Calculated properties

According to r2SCAN+rVV10, N<sub>2</sub> on clean Ru(0001) (molecular adsorption, coverage 0.99 nm⁻²) has a total Bader charge summed over the adsorbate atoms, net of nuclear charge of -0.23 e and an adsorption-induced work function change of 0.01 eV.
At the harmonic transition-state theory on rev-vdW-DF2 level, the reaction SiCl3I* → SiCl2I* + Cl* on Si-terminated NbSi2(10-12) (remark: this method missed its lab check on barriers; further bonds break past the saddle) shows a lg(k<sub>fwd</sub>/s⁻¹) at 200 °C of 8.0, a lg(k<sub>fwd</sub>/s⁻¹) at 300 °C of 8.9, a lg(k<sub>fwd</sub>/s⁻¹) at 400 °C of 9.5, a log10 of the reverse rate constant in s⁻¹ at 300 °C, per site at unit coverages of -3.4 and a log10 of the probability of reaction per surface impingement from the gas at 300 °C of -3.1.
According to HSE06 on r2SCAN geometries, an In atom (with a share of the trapped electrons; neighbours O at 2.09 and 2.35 Å; nearest metal Zn at 2.77 Å; 1.39 Å from the defect) at an O vacancy (charge 0; the missing O was bonded to 2 In and 2 Zn; nearest metals In at 1.4 Å, Zn at 1.8 Å, In at 2.4 Å, Zn at 2.8 Å and In at 3.8 Å) in amorphous InGaZnO<sub>4</sub> (remark: such values missed their lab check, which had only other elements; a learned potential made the glass) has a ¹¹⁵In quadrupole coupling C_Q (eQV_zz/h) of -612 MHz and an electric field gradient asymmetry parameter of 0.47.
At the r2SCAN with half a core hole level, an O atom (neighbours Zn at 1.94 Å (which has 4 O), In at 2.13 Å (5 O), In at 2.27 Å (4 O), In at 2.38 Å (5 O); 3.78 Å from the defect) at an O vacancy (charge 0; the missing O was bonded to 2 In and 1 Ga; nearest metals In at 2.0 Å, In at 2.4 Å, Ga at 2.6 Å, Zn at 3.1 Å and In at 3.8 Å) in amorphous InGaZnO_x (In/Ga/Zn molar ratio 1/1/2) (remark: such values missed their lab check; a learned potential made the glass) shows a chemical shift of the O K absorption edge onset vs. the same atom with the defect absent of -0.03 eV and an O K-edge XAS centroid shift vs. the same atom in the defect-free structure of -0.07 eV.
According to r2SCAN, one additional F atom incorporated in an amorphous Ta<sub>2</sub>N matrix (single-cell value, strongest binding site, Ta neighbor distances 2.21/2.32/2.71/2.78 Å, w/o ZPE) (remark: not checked against measurements; a most stable site has a host atom moved to another place, and a lower one may have been missed; a learned potential made the glass) has a solution energy per atom at the most stable site relative to F<sub>2</sub> gas of -3.99 eV.
According to LC-ωPBE-D3(BJ)/SMD//B3LYP-D4 with no outer waters, the aqueous conversion of [Co(OH)3(H2O)3] (octahedral, singlet) to [Co(OH)3(H2O)] (tetrahedral, quintet) (balanced by liquid water) (remark: not checked against measurements) has a ΔG°(25 °C) of -23.4 kJ mol⁻¹.
According to r2SCAN with semicore states, an O atom (bonded to 1 In and 3 Zn at 1.94 to 2.15 Å) in amorphous InGaZnO_x (In/Ga/Zn molar ratio 1/2/1) (sample 3, generated by quenching, no defect introduced) (remark: such values missed their lab check; a learned potential made the glass) has a ¹⁷O quadrupolar coupling constant C_Q of -1.57 MHz.
According to PBEsol ΔSCF on r2SCAN+rVV10 geometries, a C atom (bonded to 3 H and N; one of 6 alike) of intact adsorbed ZrCp(NMe2)3 on clean Si(100)-p(2×2) with buckled dimers (adsorbate coverage of 0.85 per nm²) (remark: not checked against measurements; partly dissociated, with a bond stretched by over 18%) has a C 1s CLS w.r.t. C coordinated to 3 H and 1 N in the free CpZr(NMe2)3 molecule of 0.38 eV.